- K2NiF4-type ZnRb2F4: r2SCAN+rVV10 enthalpy of formation -2.9 eV per atom
- tetragonal CoEu2Si2O7 (P-421m): r2SCAN+U enthalpy of formation -3.0 eV per atom
- anti-Ruddlesden–Popper Bi2Ca4O: r2SCAN+rVV10 enthalpy of formation -1.8 eV per atom
- orthorhombic PtCs2Sb2 (Cmcm): HSEsol enthalpy of formation -0.6 eV per atom
- orthorhombic ordered In0.5Ga0.5I (Pmma): r²SCAN enthalpy of formation -0.4 eV per atom
- trigonal Fe5LaO12 (P-31m): r²SCAN enthalpy of formation -1.7 eV per atom
- cubic CrNaCs2Br6 (Fm-3m): GGA-PBE enthalpy of formation -1.4 eV per atom
- trigonal MoNbBr6 (P-31m): r2SCAN+U+rVV10 enthalpy of formation -0.9 eV per atom